First-principles data

Calculations on UOs2 [Fd-3m] with r²SCAN yield a DOS at E_F with SOC of 1.30 per eV per atom.